DFT results

According to DFT-PBEsol, iron(II) aluminate spinel has a spin moment per Fe atom of 3.11 μB.